DFT results

## Co2SiZn(110) (space group Fm-3m, #225), 7.9 Å slab
r2SCAN+rVV10 results
DOS near EF (about ±0.2 eV): 0.681 states/eV per atom

## Cl6RbW(11-20) (space group R-3m, #166), 9.5 Å slab
r2SCAN+SOC results
DOS near EF (about ±0.2 eV): 1.168 states/eV per atom

## Pd2Te, (001) film, about 12 Å thick, with Ni for the outermost Pd
HSE06 hybrid DFT results
DOS near EF (about ±0.2 eV): 0.469 states/eV per atom

## Zr2ZnIn (space group P4/mmm), (110) surface, 4.3 Å film
DFT (PBEsol) results
DOS near EF (about ±0.2 eV): 1.801 states/eV per atom

## Au2NiZn3 (space group P4/mmm, #123)
r2SCAN meta-GGA results
DOS near EF (about ±0.2 eV): 0.335 states/eV per atom

## CaGaPt(11-20) (space group P-6m2, #187), 8.6 Å slab
MS-PBEl results
DOS near EF (about ±0.2 eV): 0.535 states/eV per atom

## SnVW(110) (space group I4/mmm, #139), 4.5 Å slab
HSE06 hybrid DFT results
DOS near EF (about ±0.2 eV): 0.428 states/eV per atom
electron spin polarization in an energy window around EF: -55.63 %
largest single-site spin moment (m_max): 1.762 μ_B

## AsTaTe (space group Immm, #71)
MS0 results
DOS near EF (about ±0.2 eV): 0.506 states/eV per atom

## Au2Ga2MgSr (space group P-3m1, #164)
DFT-LDA results
DOS near EF (about ±0.2 eV): 0.355 states/eV per atom

## CrRu3(100) (space group Imm2, #44), 4.0 Å slab
HISS results
DOS near EF (about ±0.2 eV): 0.399 states/eV per atom

## AsSU(001) (space group P4/nmm, #129), 7.9 Å slab
TM results
DOS near EF (about ±0.2 eV): 0.992 states/eV per atom
electron spin polarization in an energy window around EF: 80.02 %
largest single-site spin moment (m_max): 2.356 μ_B

## Rh5W4Zn (space group P4/mmm, #123)
AM05 results
DOS near EF (about ±0.2 eV): 0.473 states/eV per atom

## Au5Cu6Pt(001) (space group Immm, #71), 11.8 Å slab
r2SCAN meta-GGA results
remark: doubtful
DOS near EF (about ±0.2 eV): 0.277 states/eV per atom

## D019 Ni3Sn(10-10), 9.1 Å slab
r2SCAN+rVV10 results
DOS near EF (about ±0.2 eV): 1.014 states/eV per atom

## Mo2V2W(0001) (space group R-3m, #166), 4.4 Å slab
DFT (PBEsol) results
DOS near EF (about ±0.2 eV): 1.138 states/eV per atom

## orthorhombic platinum monogermanide(110), 4.7 Å slab
WC results
DOS near EF (about ±0.2 eV): 0.412 states/eV per atom

## MgHf4Zn (space group P4/mmm), (101) surface, 12.2 Å film
DFT (PBEsol) results
DOS near EF (about ±0.2 eV): 0.886 states/eV per atom

## ordered LaSe0.8S0.2(110) (space group I4/mmm, #139), 12.0 Å slab
r2SCAN meta-GGA results
DOS near EF (about ±0.2 eV): 0.590 states/eV per atom

## Ag4CoSc5 (space group P4/mmm, #123)
HSE06 hybrid DFT results
DOS near EF (about ±0.2 eV): 0.547 states/eV per atom
electron spin polarization in an energy window around EF: 5.91 %
largest single-site spin moment (m_max): 1.704 μ_B

## MoNb3W4(110) (space group P4mm, #99), 6.7 Å slab
DFT (PBEsol) results
DOS near EF (about ±0.2 eV): 1.042 states/eV per atom

## Pt4Ti, (001)-oriented film, ≈14-Å-thick layer with the outermost Pt substituted by Ir, indices in the ordered crystal's lattice basis
r2SCAN meta-GGA results
DOS near EF (about ±0.2 eV): 0.797 states/eV per atom

## Sc2TiZn3 (space group P4/mmm), (110) surface, 13.7 Å film
DFT (PBEsol) results
DOS near EF (about ±0.2 eV): 1.126 states/eV per atom

## AgCu4(110) (space group P4/nmm, #129), 7.6 Å slab
DFT (PBEsol) results
DOS near EF (about ±0.2 eV): 0.298 states/eV per atom

## ordered W0.8Mo0.2(100) (space group I4/m, #87), 10.6 Å slab
HSE06 hybrid DFT results
DOS near EF (about ±0.2 eV): 0.473 states/eV per atom